| Formula | Case | Functional | Remark | Relative energy of substitutional Hf, referenced to the most stable Hf state there [eV] | Relative stability of the Hf_Cu–V_Cu pair (energy above the most stable Hf state there) [eV] | Energy penalty for Hf as an interstitial or interstitialcy relative to its most stable state there [eV] |
|---|---|---|---|---|---|---|
| Hf diffusion along the coincidence interface of Cu(111) with Ta-terminated WC-type TaN(0001) | matched at 4:3 surface cells, rotated by 30°, TaN strained by -0.6% and -0.6% | RPBE | the same calculation in r2SCAN missed its lab check; an idealized interface | 0.00 | 0.08 | 0.39 |